When Nb3VIr4 (P2/m) is calculated with DFT-r2SCAN, the formation energy is -0.6 eV per atom. When tetragonal ordered AlSb0.5P0.5 (P-4m2) is calculated with r2SCAN+rVV10, the field gradient Vzz (Al) is 0.20 ×10²¹ V/m², the field gradient's asymmetry (Al) is 0.01, the quadrupole coupling size (Al) is 0.711 MHz, the highest NQR line (Al) is 0.213 MHz, the field gradient Vzz (Sb) is 5.90 ×10²¹ V/m² and the field gradient's asymmetry (Sb) is 0.00.